Calculated properties

We ran LAK on r²SCAN geometries on an O atom (bonded to 1 In and 2 Ga at 1.83 to 2.12 Å) in low-density a-InGaZnO4 model with ρ = 4.75 g·cm⁻³ (pristine structure from quench run 1) (remark: such values missed their lab check; a learned potential made the glass) and found that its quadrupole coupling C_Q of ¹⁷O is 5.87 MHz.